Computed values

r²SCAN run on indium monotelluride, isolated sheet finished: conduction band minimum below the vacuum level = 3.75 eV
PBE+U run on orthorhombic Fe2YDyO6 [Pmc21] finished: formation energy from the elements = -2.90 eV per atom